First-principles data

oxygen vacancy (V_O) in amorphous indium gallium oxide with In:Ga = 3:1 (N = 180 atoms, sample 1) was studied in r²SCAN (remark: a learned potential made the glass; not checked against measurements), where its long-range migration barrier from the deepest site (charge +2) equals 1.34 eV.

MoCpCl adsorbed on Mo(110) was studied in r²SCAN+rVV10//rev-vdW-DF2 (remark: the same calculation in rev-vdW-DF2 missed its lab check), where its formation energy (against Mo(s), CH4(g), HCl(g) and H2(g)) equals 2.91 eV.

monoclinic (P21/c) Hf0.5Zr0.5O2 with Pb on 9.38% of the cation sites and compensating vacancies on 4.69% of the O sites (stress-free, one quasi-random Zr15Hf14Pb3O61 cell) was studied in HSE06 on r²SCAN+rVV10 geometries (remark: not checked against measurements), where its computed band gap (counting any defect levels) equals 4.0 eV.

Within r²SCAN, an O vacancy in amorphous In-Ga-Zn oxide (In:Ga:Zn = 3:1:2) (remark: a learned potential made the glass; probably too shallow; leaves out levels buried in the valence band; some of its traps are shallow in r2SCAN, and may ionise in a larger cell) is found to have a standard deviation over sites of the filled Kohn-Sham defect level (charge 0) of 0.30 eV.

Interstitial O in MgO in Fm-3m (charge -1, spin 1/2, about D3d symmetry, nucleus: O with 3 Mg at 1.85 Å and 1 O at 1.88 Å, part of the defect and with the most spin, mean of 2 alike) was studied in r²SCAN on HSE06 geometries (remark: this charge is never the stable one), where its quadrupole coupling eQVzz/h of ¹⁷O equals -6.98 MHz and its net spin on the atom (in its Voronoi cell) equals 0.463 electrons.

Within r²SCAN+rVV10, a substrate-free ZrO2 film with a thickness of 10 cation layers, cut parallel to the (111) plane of the polar Pca21 crystal (P along c, 1 F⁻ adsorbed on the P+ surface and 1 F substituting for O on the P− surface per 46 Å²) (remark: not checked against measurements; the k-mesh can miss a band edge) is found to have an ionisation energy (polarization's positive face) of 7.16 eV, an ionisation energy (polarization's negative face) of 6.75 eV, an electron affinity (polarization's positive face) of 3.15 eV, an electron affinity (polarization's negative face) of 2.73 eV and a computed band gap (counting any surface states) of 4.0 eV.

Within r²SCAN + T-matrix and Boltzmann transport, In on Zn's site in wurtzite ZnO in P63mc (charge +1, no free-carrier scattering, 1e20 defects/cm³, averaged over directions) (remark: this method missed its lab check on dopants that give free carriers) is found to have a lattice thermal conductivity at 300 K (with only the defect's mass change) of 41.2 W/(m K).

the electron-induced heterolytic cleavage GaH2F → GaH2⁺ + F⁻ in the gas phase was studied in PBE0-D3(BJ)//ωB97X-D3(BJ) (remark: not checked against measurements), where its thermochemical threshold energy at 0 K equals 9.34 eV.